First-principles data

HfSnO4 in Cmmm, Bi dopant on a Sn site (Bi(Sn)), +1.6% (100) epitaxial strain ({110} in tetragonal indexing), dopant fraction 1/4 | DFT-PBE | substitution energy E_sub 2.32 eV
AlGa3N4 in P3m1, O dopant on a N site (O(N)) (site 4 of 4), sublattice concentration 1/16 | DFT-PBE (remark: doubtful: it includes the strain energy of another functional's geometry) | substitution energy E_sub -0.69 eV
Al3BiAsSb in P3m1, Zn dopant on an Al site (Zn(Al)) (next to 1 As and 3 Sb), sublattice concentration 1/12 | DFT (r2SCAN) | substitution energy E_sub 0.58 eV
In4AlP5 in I-4, Te dopant on a P site (Te(P)) (next to 4 In), sublattice concentration 1/15 | r²SCAN+D3(BJ) (remark: doubtful: it includes the strain energy of another functional's geometry) | substitution energy E_sub 1.32 eV
Ga2AlAs3 in P3m1, Bi substituting for As (next to 4 Ga), 1 in 12 | DFT-PBE | substitution energy E_sub 1.21 eV
MgO in R-3m, Cl substituting for O, under -2.4% of biaxial strain in the (111) plane, 1 in 16 | SevenNet-l3i5 (machine-learned potential) | substitution energy E_sub 6.35 eV
1T-HfS2 in P-3m1, N dopant on a S site (N(S)), sublattice concentration 1/18 | vdW-DF2 (remark: doubtful: it includes the strain energy of another functional's geometry) | substitution energy E_sub 1.29 eV
HfWO5 in Pmma, Mo substituting for W, 1 in 4 | PET-OMAD-S (machine-learned potential) | substitution energy E_sub 1.03 eV
HfSiC2 in P6_3mc, Al dopant on a Si site (Al(Si)), at a (0001) biaxial strain of +0.8% (ordered structure's axes), site fraction 1/8 | DFT-PBEsol | substitution energy E_sub 0.81 eV
LiAg3O2 in Ibam, Zn dopant on a Li site (Zn(Li)), sublattice concentration 1/4 | DFT-PBEsol | substitution energy E_sub 1.80 eV
CSi9 in I-4m2, P dopant on a Si site (P(Si)) (site 1 of 5), sublattice concentration 1/45 | DFT-PBEsol (remark: doubtful: it includes the strain energy of another functional's geometry) | substitution energy E_sub -0.04 eV
Zn2SnSiO6 in P2_1/c, Ge dopant on a Si site (Ge(Si)), sublattice concentration 1/4 | DFT-PBEsol | substitution energy E_sub 2.93 eV